First-principles data

PBEsol+D3 gives NaAuClI (Pmm2) a mean electron effective mass of 0.21 electron masses.
PET-OMat-S+D3(BJ) (machine-learned potential) gives S5 Se1 Sn3 (P3m1) (-2.25% biaxial strain in the (0001) plane, other dimensions held) an energy relative to the unstrained cell of 11.91 meV/atom and a mean in-plane stress, positive in tension of -3.877 GPa.
GFN1-xTB (tight binding) predicts that BN (Fmm2) (+4.5% biaxial strain in the (010) plane, other dimensions held) has an energy relative to the unstrained cell of 110.4 meV/atom and a mean in-plane stress, positive in tension of 37.92 GPa.
DFT-PBE predicts that As8 Mn3 Ni1 (P2/m) has a volume of 16 Å³ per atom.
MACE-MPA-0 (machine-learned potential) gives Cd1 Mn1 O2 (R3m) (remark: not the ground state) an elastic constant C44 of 10.26 GPa, a Poisson's ratio (Hill average) of 0.410, a longitudinal speed of sound in a polycrystal of 4.646 km/s, a transverse speed of sound in a polycrystal of 1.818 km/s and an elastic Debye temperature of 245.7 K.
DFT (r2SCAN) gives ZrAg (P4/mmm) a longitudinal speed of sound in a polycrystal of 4.110 km/s, a transverse speed of sound in a polycrystal of 1.771 km/s and an elastic Debye temperature of 220.9 K.
DFT-PBEsol gives B3 Co4 (C2/c) (+1% uniaxial strain along [100]) a density of states within about 0.4 eV of the Fermi level of 0.934 states/eV per atom, a spin polarisation near the Fermi level of -19.45 %, a largest spin moment on one atom of 0.256 μB, an energy relative to the unstrained cell of 0.899 meV/atom and a uniaxial stress, positive in tension of 3.365 GPa.
PET-OMAD-S+D3(BJ) (machine-learned potential) predicts that I2 K2 Na2 O1 (I4/mmm) (+1.2% biaxial strain in the (001) plane) has a volume of 29 Å³ per atom.